Simulation summary

low-density amorphous InGaZnO4 (5.53 g/cm³), Ga atom (bonded to 4 O at 1.82 to 1.87 Å) (the highest in coupling of 3 such), defect-free, quenched sample 1 by r²SCAN with semicore states (remark: such values missed their lab check; a learned potential made the glass) -> quadrupole coupling C_Q of ⁷¹Ga 18.3 MHz